Computed values

When an O atom (bonded to 1 Ga and 3 Zn; 3.74 Å from the defect) at interstitial H (charge +1; as a hydroxyl; nearest metals Zn at 2.3 Å, Zn at 2.5 Å, Zn at 2.5 Å, In at 2.6 Å and Ga at 2.7 Å) in amorphous oxide with a metal composition of In:Ga:Zn = 1:1:4 is calculated with LAK on r²SCAN geometries (remark: such values missed their lab check; a learned potential made the glass), the ¹⁷O quadrupolar coupling constant C_Q is 2.11 MHz.
We ran LDA on HfO$_{2}$ in the tetragonal P42/nmc structure with Gd replacing 12.5% of the cations, charge-balanced by vacancies on 3.12% of the O sites (zero stress, one Hf$_{28}$Gd$_{4}$O$_{62}$ special quasirandom structure (SQS)) (remark: the same calculation in r2SCAN+rVV10 missed its lab check; the tetragonal cell is distorted, and is tetragonal only on average; the cell is held, and may deform if free) and found that its ε$_{r}$^S (static, mean) is 32.7, its smallest principal value of ε$_{r}$^S (static) is 29.3, its ε$_{2}$^S (static, ε$_{1}$^S ≤ ε$_{2}$^S ≤ ε$_{3}$^S, principal values) is 30.9 and its largest principal static ε$_{r}$ at constant strain is 38.0.
When the gas-phase reaction WF6 + Si(OSiH3)3 → WF5 + SiF(OSiH3)3 (second reactant: a molecular model of an E′ centre, which is a threefold Si with an unpaired electron; surface modeled: silica) is calculated with ωB97M-V//ωB97X-D3(BJ) (remark: not checked against measurements; strong spin-orbit coupling is left out), the enthalpy change of the reaction at 298 K is -203.0 kJ/mol, the ΔG of reaction at 100 °C and 1 bar is -209.3 kJ/mol, the ΔG of reaction at 200 °C and 1 bar is -211.1 kJ/mol, the ΔG of reaction at 300 °C and 1 bar is -212.9 kJ/mol and the ΔG of reaction at 400 °C and 1 bar is -214.6 kJ/mol.
We ran r²SCAN on an In atom (neighbours O at 2.12, 2.16, 2.21, 2.23, 2.28 and 2.28 Å; nearest metal Zn at 3.05 Å; 3.59 Å from the defect) at an O vacancy (charge +1; the missing O was bonded to 2 In and 1 Zn; nearest metals Zn at 1.8 Å, In at 2.2 Å, In at 2.3 Å, Zn at 3.2 Å and Zn at 3.3 Å) in amorphous InZnO_x (In/Zn = 1/3) (remark: not checked against measurements; a learned potential made the glass; it may ionize in a larger cell; this method's Ga and In couplings were 30 to 70% too small in two measured radicals; the isotropic part lacks core polarization; this form is never the stable one in HSE06) and found that its Fermi contact term for ¹¹⁵In is 58.0 MHz, its ¹¹⁵In A-tensor principal value (smallest by absolute value) is 57.4 MHz, its ¹¹⁵In hyperfine coupling tensor principal component (intermediate in magnitude) is 57.6 MHz and its A$_{max}$(¹¹⁵In) (hyperfine principal value of largest magnitude) is 59.1 MHz.
We ran r²SCAN+rVV10 on a single Ru adatom on the Cu_0.75Pt_0.25 top layer of Cu(100) (remark: the adatom is metastable, as it's lower once it enters or rearranges the surface; the added element's arrangement is assumed) and found that its exchange-reaction energy with a surface atom is -0.448 eV.
We ran r²SCAN on HSE06 geometries on interstitial C next to interstitial O in 4H-SiC (space group P63mc) (4H polytype, charge +1, spin 1/2, about Cs symmetry, nucleus: O with 1 C at 1.46 Å and 2 Si at 1.67 to 1.74 Å, part of the defect, 2.18 Å from the atom with the most spin) (remark: in a test radical the isotropic part was over 25% off the all-electron value) and found that its isotropic hyperfine interaction with the oxygen-17 nucleus is 2.87 MHz and its ¹⁷O dipolar hyperfine coupling T (A∥ = a$_{iso}$ + 2T) is -0.36 MHz.
When initially bare GaN(10-10), after adsorbing 6.1 HCl per nm² (0.99 nm² cell) is calculated with r²SCAN+rVV10 (remark: from a provisional projection), the ICOHP(H-N), mean for added H bonded to 1 N is -8.62 eV and the avg. H-N bond order from ICOBI, added H on 1 N is 0.83.
When gaseous CH3CF is calculated with ωB97M-V//ωB97X-D3(BJ) (remark: not checked against measurements), the adiabatic EA is 0.19 eV.
When a free-standing (110) slab of tetragonal (P42/nmc) ZrO$_{2}$ with 2 cation layers (bare slab constrained to its own symmetry, lateral cell dimensions optimized, areas based on the original cut, indices in the 3.6 × 3.6 × 5.2 Å basis) is calculated with LDA on r²SCAN+rVV10 geometries (remark: not checked against measurements; the film left that phase as it relaxed, and what it became depends on the search), the slab energy in excess of the bulk crystal divided by the total area of both surfaces is 2.144 J m-2, the ΔE$_{tot}$ w.r.t. the bulk P21/c phase is 1825.1 meV per cation and the magnitude of the vacuum-level offset between the two faces is 0.00 eV.
We ran scalar-relativistic CCSD(T) on an isolated system of one neutral bromine atom and one neutral tungsten atom (collision: head-on, energy: CM frame, electronic state: lowest found) (remark: not checked against measurements) and found that its minimum internuclear distance at a collision energy of 300 eV is 0.920 Å and its minimum internuclear distance at a collision energy of 1000 eV is 0.679 Å.
When splitting of chemisorbed CH$_{3}$CHNCH$_{3}$ into adsorbed CH$_{3}$CNCH$_{3}$ and a hydrogen adatom on Al-terminated RuAl(100) is calculated with rev-vdW-DF2, the breaking C-H bond distance at the TS is 1.59 Å, the ν$_{imag}$ of the transition state (magnitude, slab frozen) is 727 cm^-1, the Bader charge on the adsorbate in the transition state (net) is -1.59 e and the ZPE(TS) − ZPE(reactant state) is -0.14 eV.
We ran r²SCAN on an In atom (neighbours O at 2.07, 2.07, 2.09 and 2.13 Å; H at 2.28 Å; nearest metal Zn at 3.22 Å; 2.28 Å from the defect) at interstitial H (charge 0; as H on metal; nearest metals Zn at 1.7 Å, In at 2.3 Å, In at 2.5 Å, In at 3.1 Å and Zn at 3.2 Å) in amorphous In-Ga-Zn oxide (In:Ga:Zn = 5:1:6) (remark: a learned potential made the glass; the structure isn't a minimum in HSE06; this form is never the stable one in HSE06) and found that its s-projected atomic spin population (PAW sphere) is -0.006 electrons, its p component of the local spin magnetization in the PAW sphere is -0.002 electrons and its local d spin magnetization in the PAW sphere is 0.008 electrons.
When the reaction La* + 3 F* + 3 CH3COOH(g) → La vacancy + La(CH3COO)3(g) + 3 HF(g) at a top La atom (originally bonded to 9 F) on LaF$_{3}$(0001) facet (A = 1.33 nm² per surface cell) is calculated with RPBE//r²SCAN+rVV10 (remark: r2SCAN+rVV10 missed its lab check on which materials etch), the ΔE$_{overall}$ per atom removed is 3.28 eV.
We ran HSE on interstitial O in amorphous In-Ga-Zn oxide (In:Ga:Zn = 3:1:2) (at a site where it rests at charge 0 as a peroxide ion, with O bonded to Ga at 1.86 Å, In at 2.27 Å, and O bonded to Zn at 2.02 Å, In at 2.32 Å, Fermi level at the conduction band minimum, against ½O2) (remark: a learned potential made the glass; not checked against measurements, and a related check on crystals missed; a single hole may be bound too weakly; one site in one model) and found that its charged-state formation energy (q = -1) is 0.70 eV.
We ran rev-vdW-DF2//r²SCAN+rVV10 on the reaction Cl* + H* → HCl(g) (recombinative desorption) at neighbouring atoms of two dimers in one row (Si-Cl and Si-H) on otherwise clean Si(001)-2×1 with one P atom in the nearest like top site not bonded to the site (lateral cell area of 2.36 nm²) (remark: not checked against measurements) and found that its energy change of reaction, final state = separated products is 2.43 eV.
When the $\mathrm{Vac_{Si}}$–$\mathrm{O_{i}}$ complex in β-Si$_{3}$N$_{4}$ (space group P6$_{3}$/m, hexagonal) (charge -3, spin 1/2, about Cs symmetry, nucleus: N with 1 O at 1.33 Å and 2 Si at 1.75 Å, 1.33 Å from the atom with the most spin) is calculated with DD-PBE0 on HSE06 geometries, the isotropic part of the nitrogen-14 hyperfine tensor is 22.2 MHz, the b(¹⁴N) in A∥ = a + 2b is 14.7 MHz, the e²Qq/h (¹⁴N) is 4.09 MHz and the Voronoi spin population of the atom is 0.275 electrons.
When the reaction Mo(MeCp)(CO)2(NO) → Mo(MeCp)(CO)(NO)* + CO* (Mo(MeCp)(CO)2(NO) = dicarbonyl(methylcyclopentadienyl)(nitrosyl)molybdenum) at a full inhibitor layer of acetylacetone (enol) (bound by Hacac → C5H7O2* + ½ H2; 2.7 per nm²) on bare W(110) (1.48 nm² cell, gas at 10 Pa) is calculated with transition-state theory on r²SCAN+rVV10 (remark: not checked against measurements; from a constrained structure, not a true saddle; the final products' energy is unknown; the top may be a constrained point on the way into the layer; with estimated vibrations), the common logarithm of the net per-site reaction rate in s⁻¹ at 150 °C, competition from other reactions ignored is -26.7, the common logarithm of the net per-site reaction rate in s⁻¹ at 250 °C, competition from other reactions ignored is -22.6 and the common logarithm of the net per-site reaction rate in s⁻¹ at 350 °C, competition from other reactions ignored is -19.8.
We ran r²SCAN on r²SCAN+rVV10 geometries on the reaction P=O + H2O → P(OH)-OH of one molecule with one P=O bond in borophosphosilicate glass (BPSG) with 3 B and 2 P atoms per 14 Si atoms (Si$_{28}$B$_{6}$P$_{4}$O$_{75}$ cell) (average of 3 typical bonds) (remark: the same calculation in r2SCAN+rVV10 missed its lab check on reaction energies; the glass is a bond-switching model) and found that its reaction energy relative to the gas-phase molecule and the pristine glass (negative = exothermic) is 0.13 eV.
When the cleavage of the Si-N bond in Si(NH$_{2}$)(OH)$_{2}$-N(SiH$_{3}$)$_{2}$ (a Si3N4 model cluster) by aqueous F⁻ (1 M etchant, 3 more waters treated explicitly, associative channel) is calculated with r²SCAN-D4/SMD//B3LYP-D4 (remark: this method missed its lab check; ωB97M-V's Si-N barriers are far below those from measured etch rates), the maximum Gibbs energy rise from the reactants or any minimum to a later transition state at 25 °C is 66.8 kJ/mol and the common logarithm of the transition-state theory (TST) rate per bond per second in 1 molar etchant at 25 °C is 1.1.
When (N$_{2}$)_i in a-InZnO (In:Zn = 1:2) (at a site beside a void where it rests at charge 0 as an N2 molecule, with N bonded to In at 2.40 Å, and N bonded to Zn at 2.35 Å, Fermi level at the conduction band minimum, against N2 gas) is calculated with HSE (remark: a learned potential made the glass; not checked against measurements; without dispersion; one site in one model), the charged-state formation energy (q = 0) is 1.64 eV.
When Ru–ring bond cleavage in adsorbed Ru(cyclo[CCHCHCHCH]) on Ru(10-15), giving Ru* and cyclo[CCHCHCHCH]* is calculated with r²SCAN+rVV10//rev-vdW-DF2 (remark: the same calculation in rev-vdW-DF2 missed its lab check), the activation barrier relative to the adsorbed reactant is 0.94 eV.
We ran ωB97M-V/C-PCM//B3LYP-D4 with no outer waters on Cd(NO$_{3}$)(H$_{2}$O)$_{5}$+ + NO$_{3}$- = Cd(NO$_{3}$)$_{2}$(H$_{2}$O)$_{4}$ + H$_{2}$O (aqueous) (ligand, in any protonation state: nitrate) (remark: the same calculation in ωB97M-V/SMD missed its lab check) and found that its log10 of the stability constant at 25 °C is 2.4.
We ran ωB97X-D3(BJ) on gaseous BO(OH) (name: hydroxooxoboron) and found that its harmonic frequency ω_1 (of 6 modes, lowest first) is 464 cm^-1, its harmonic frequency ω_2 (of 6 modes, lowest first) is 523 cm^-1, its harmonic frequency ω_3 (of 6 modes, lowest first) is 942 cm^-1, its harmonic frequency ω_4 (of 6 modes, lowest first) is 1034 cm^-1, its harmonic frequency ω_5 (of 6 modes, lowest first) is 2106 cm^-1 and its harmonic frequency ω_6 (of 6 modes, lowest first) is 3902 cm^-1.
We ran harmonic transition-state theory on RPBE//rev-vdW-DF2 on the reaction Ni(tmeda)Cl* → NiCl* + tmeda* on Al/Ni-terminated NiAl(110) (tmeda: tetramethylethylenediamine) and found that its log10 of the rate constant of the forward reaction in s⁻¹ at 200 °C is 8.1, its log10 of the rate constant of the forward reaction in s⁻¹ at 300 °C is 9.0, its log10 of the rate constant of the forward reaction in s⁻¹ at 400 °C is 9.7 and its log10 of the site-normalized backward rate constant in s⁻¹ at unit coverages, 300 °C is 11.4.